Simulation summary

r2SCAN gives orthorhombic Zr6GaN4 [Cmcm, no. 63] a mass density of 7.10 g cm⁻³, an energy above the lowest-energy combination of other phases of 46 meV/atom, an atomization energy per atom of 6.66 eV/atom and a DOS at the Fermi level of 0.43 per eV per atom.

r2SCAN gives HfZr5N4 [C2/m] a mass density of 7.93 g cm⁻³, an energy above the lowest-energy combination of other phases of 52 meV/atom, an atomization energy per atom of 6.96 eV/atom and a DOS at the Fermi level of 0.48 per eV per atom.